First-principles data

DFT (r2SCAN) run on AgAuF4 in Fddd finished: bulk elastic modulus = 38 GPa
DFT (r2SCAN) run on MgSc6Se8 in Fm-3m, no. 225 finished: bulk elastic modulus = 78 GPa